Simulation summary

At the GGA-PBEsol level, trigonal Co3Ir2Ga4Al2 (No. 164) shows a magnetic moment of 0.00 μB/atom.
At the r²SCAN level, MnIn14TcO24 (P-1) (remark: the magnetic order is undecided) shows a magnetic moment of 0.05 μB/atom.
At the HSE level, tetragonal K2CaSnO4 (No. 82) shows a magnetic moment of 0.00 μB/atom.
According to r²SCAN+rVV10, monoclinic Li3Zr2Ir4Te12 (No. 6) has a magnetic moment of 0.00 μB/atom.
According to r²SCAN+rVV10, SnCN2 (R-3m) has a magnetic moment of 0.00 μB/atom.
According to r²SCAN, monoclinic Tl2ZnO2 (No. 15) has a magnetic moment of 0.00 μB/atom.
At the r²SCAN level, tetragonal Hf2ZnGe3Se (No. 129) shows a magnetic moment of 0.00 μB/atom.
At the r²SCAN level, Co2TaGe (I4/mmm) shows a magnetic moment of 0.00 μB/atom.
At the r²SCAN level, tetragonal TiNbTc (No. 107) shows a magnetic moment of 0.00 μB/atom.
According to r²SCAN, monoclinic AlSi2B2O5N2(OH) (No. 5) has a magnetic moment of 0.00 μB/atom.
According to r²SCAN+rVV10, triclinic Tb14As4Se15 (No. 1) (remark: 4f moments left out) has a magnetic moment of 0.00 μB/atom.
According to r²SCAN, trigonal W4Mo3Sb4S14 (No. 147) has a magnetic moment of 0.00 μB/atom.
According to r²SCAN, Nb4C2N (I4/mmm) has a magnetic moment of 0.00 μB/atom.
At the r²SCAN+rVV10 level, rhombohedral ZnInSbTe (No. 160) shows a magnetic moment of 0.00 μB/atom.
According to r²SCAN, trigonal Ti7V2PbSnC8 (No. 156) (remark: the magnetic order is undecided) has a magnetic moment of 0.02 μB/atom.
At the HSE level, hexagonal Ag2HfSi3O9 (No. 176) shows a magnetic moment of 0.00 μB/atom.